CH$_{2}$NH$_{2}$(ads) → CH$_{2}$NH(ads) + H(ads) on Si-terminated tetragonal MoSi$_{2}$(112) by harmonic transition-state theory on rev-vdW-DF2 (remark: this method missed its lab check on barriers; the surface itself rearranges) => log10 of the forward rate constant in s⁻¹ (200 °C) 3.5, log10 of the forward rate constant in s⁻¹ (300 °C) 5.1, log10 of the forward rate constant in s⁻¹ (400 °C) 6.2, log10 of the backward rate constant in s⁻¹ (300 °C, per site at unit coverages) 1.9
OH adsorbed at the Ni-terminated (100) face of δ-Ni$_{2}$Si, with axes b < a < c by RPBE//rev-vdW-DF2 (remark: the same calculation in rev-vdW-DF2 missed its lab check) => formation energy (against H2O(g) and H2(g)) -0.26 eV
bixbyite indium oxide, point defect Co$_{In}$, In(S$_{6}$) site, charge q = 0, n$_{def}$ = 1e20 cm⁻³ by r2SCAN + T-matrix and Boltzmann transport (remark: this method missed its lab check) => mean phonon-defect scattering rate (0.5 THz) 0.012 ns⁻¹, mean phonon-defect scattering rate (1 THz) 0.17 ns⁻¹, mean phonon-defect scattering rate (1.5 THz) 0.79 ns⁻¹, mean phonon-defect scattering rate (2 THz) 2.6 ns⁻¹, mean phonon-defect scattering rate (3 THz) 27 ns⁻¹, mean phonon-defect scattering rate (4 THz) 35 ns⁻¹
gas-phase reaction As(OiPr)3 → AsH(OiPr)2 + Me2CO by transition-state theory on PBE0-D3(BJ) (remark: not checked against measurements) => log10 of the high-pressure rate constant in s⁻¹ (200 °C) -8.4, log10 of the high-pressure rate constant in s⁻¹ (300 °C) -4.6, log10 of the high-pressure rate constant in s⁻¹ (400 °C) -1.9
TiN(111), with a full layer of O in the places of the next N, and H on one O in three, surface O atom (bonded to 3 Ti, and to Ti of the adsorbate; 0.1 Å above the adsorbate-free surface's top heavy atom) beside intact adsorbed TiCl4, coverage 1.08 per nm² by RPBE ΔSCF on r2SCAN+rVV10 geometries (remark: its lab check passed, but had no case like this; an idealized termination) => core-level O 1s binding energy (from the Fermi level, calibrated to one measured line) 531.10 eV
ZrAl (Cmcm), jump of one host Al atom into a neighboring Al vacancy, jump distance 4.28 Å, fractional displacement (1, -0.14, 0.5) by RPBE (remark: not checked against measurements; not relaxed in its magnetic state; may depend on the cell's size; another atom leaves its site on the way) => energy barrier 4.43 eV
AlCl3 on a GaN(10-10) slab terminated by one OH per top Ga atom and one H per top N atom, coverage 1.01 per nm², reacted: split into AlOHCl2 (with OH from the surface, on O) and Cl (on Ga), 1 Al-Cl bond opened by HSE06-D3//r2SCAN+rVV10 (remark: not checked against measurements; counts from the monomer, though the vapour can be largely dimers; other products may be lower) => reactive adsorption energy from the gas (negative if exothermic) -2.73 eV
bare C54-TiSi2(001), O atom (in CO; bonded to C, and to Ti of the surface) of reacted CoCp(CO)2 (split into C5H5Co (on Si and Ti), CO (on Ti) and CO (on Si and Ti)), coverage 0.64 per nm² by RPBE ΔSCF on r2SCAN+rVV10 geometries (remark: its lab check passed, but had no case like this; the thin slab distorts; the surface is metastable, as it has a lower form; other products may be lower) => core-level O 1s binding energy (from the Fermi level, calibrated to one measured line) 530.59 eV
[1-10] Σ3 asymmetric tilt GB of face-centered cubic Cu, boundary plane (11 11 -7)/(-1 -1 17) by LAK + Landauer transport (remark: the same calculation in r2SCAN missed its lab check) => specific resistance 0.122 fΩ m², mean electron reflection probability (incident from the (11 11 -7) grain) 12.7 %, mean electron reflection probability (incident from the (-1 -1 17) grain) 11.4 %, Landauer conductance per area 0.9833 ×10¹⁵ S/m²
Mg/Ti co-substituted wurtzite AlN with cation-site fractions of 16.7% Mg and 16.7% Ti, (0001) film, -1% biaxial strain, one Al$_{32}$Mg$_{8}$Ti$_{8}$N$_{48}$ SQS by r2SCAN (remark: not checked against measurements) => longitudinal sound speed along c at open circuit 9.68 km/s
the aqueous conversion of [MoO2(C6H7O7)(OH)] (octahedral, singlet, ligand bound by 1 alcohol O and 2 carboxyl O, protonated at carboxyl O ×3) to [MoO(C6H6O7)(OH)2] (octahedral, singlet, ligand bound by 1 alcohol O and 2 carboxyl O, protonated at carboxyl O ×2), balanced by liquid water; ligand, in any protonation state: citrate by ωB97M-V/SMD//B3LYP-D4 with 12 explicit outer waters and a learned potential's vibrations (remark: not checked against measurements; unsure by about 10 kJ/mol) => standard Gibbs energy change at 25 °C 27.0 kJ/mol
second transition state in the aqueous cleavage of the Si-Cl bond of SiCl3-Cl by OH⁻, 3 further explicit waters, etchant at 1 mol/L, associative path; at this point: Si-Cl breaks by ωB97M-V/SMD//B3LYP-D4 => Si-Cl Wiberg bond order (bond to the leaving group) 0.43, intrinsic atomic orbital charge on the central Si 1.32 e, intrinsic atomic orbital charge on the leaving Cl -0.59 e